Simulation summary

* RuAl₆ in Cmcm, chromium substitutional on ruthenium, 1/4 substitution: DFT (r2SCAN) lattice parameter a 7.507 Å, unit cell dimension b 6.493 Å, unit-cell edge length c 8.901 Å, average bond length at the dopant site (10 nearest neighbors) 2.544 Å, volume change per atom -0.166 %
* delta′-Ti2N in I41/amd, Ta substituting for Ti, 1 in 20: r2SCAN+SOC (remark: doubtful: it includes the strain energy of another functional's geometry) substitutional energy 0.82 eV
* Nb2Zn3Ga in R-3m, neutral Zn vacancy, 24-atom cell, from the pure elements: r2SCAN+SOC formation energy 1.82 eV
* Ti₈Ta₄Co₃Ni in I4/mmm: EAM (force field) Hill shear modulus 35.37 GPa, E_Hill 96.95 GPa, frequency of the highest optical mode at Γ in the computed cell 273.9 cm^-1, Poisson's ratio (Voigt–Reuss–Hill average) 0.370, longitudinal acoustic velocity (polycrystalline average) 4.458 km/s, polycrystalline shear wave velocity 2.023 km/s